Calculated properties

At the RPBE//r2SCAN+rVV10 level, trimethylaluminium adsorbed on clean (0001) facet of Ru (lateral cell area: 1.01 nm²) (remark: not checked against measurements) shows a molecular E_ads, negative for exothermic adsorption of -0.29 eV.

According to optB88-vdW//r2SCAN+rVV10, tetrakis(ethylmethylamido)hafnium adsorbed on a full inhibitor layer of acetylacetone (enol) (bound by Hacac → C5H7O2* + ½ H2; 2.7 per nm²), less one molecule per cell, on clean (110) facet of W (lateral cell area: 1.48 nm²) (remark: not checked against measurements) has a molecular E_ads, negative for exothermic adsorption of -1.23 eV.

At the r2SCAN+rVV10 level, HfCl4 adsorbed on a full inhibitor layer of bis(dimethylamino)dimethylsilane (bound by SiMe2(NMe2)2 + H* → SiC4H12N* + C2H7N; 0.7 per nm²) on methylated a-SiO2 representing SiOCH, with surface densities of 2.8 nm⁻² for Si-CH3 and 1.4 nm⁻² for OH (lateral cell area: 1.45 nm²) (remark: not checked against measurements; one patch of a glass that a learned potential made; the slab may have a lower form) shows a molecular E_ads, negative for exothermic adsorption of -0.48 eV.

At the optB88-vdW//r2SCAN+rVV10 level, MoF6 adsorbed on amorphous Si3N4 with 4.3 F and 4.3 NH per nm² (1.16 nm² cell) (remark: not checked against measurements; one patch of a glass that a learned potential made; the slab has a lower form) shows a molecular E_ads, negative for exothermic adsorption of -0.48 eV.

According to r2SCAN+rVV10, MoCl5 adsorbed on a full inhibitor layer of butanoic acid (bound by nPrCOOH + OH* → C4H7O2* + H2O; 4.5 per nm²) on a-Al2O3 with a surface OH coverage of 7.2 per nm² (lateral cell area: 1.11 nm²) (remark: not checked against measurements; one patch of a glass that a learned potential made; the slab has a lower form) has a molecular E_ads, negative for exothermic adsorption of -0.57 eV.